CdRbP (P63/mmc)
functional: PET-OMAD-S (machine-learned potential)
remark: without LO-TO splitting
highest zone-center phonon: 267 cm-1

Ru4Sr2Si3Ge (Amm2)
functional: GGA-PBEsol
density of states within about 0.2 eV of the Fermi level: 0.398 states/eV per atom

chalcopyrite SnCdAs2
functional: r2SCAN+rVV10
volume: 28.0 Å³/atom

Ge4AsP3 (I4mm), at 3 GPa
functional: r²SCAN
remark: without LO-TO splitting
highest zone-center phonon: 344 cm-1